| Formula | Space group | Case | Functional | Theoretical min. direct gap [eV] | experiment |
|---|---|---|---|---|---|
| GaIn2N4Sc | Cm | - | r²SCAN | 1.992 | - |
| zinc silicate (Zn2SiO4) | I-42d | at a pressure of 9 GPa | DD-r2SCANH | 6.746 | Zn2SiO4 (willemite, R-3) at ambient pressure: band gap = 5.4 eV |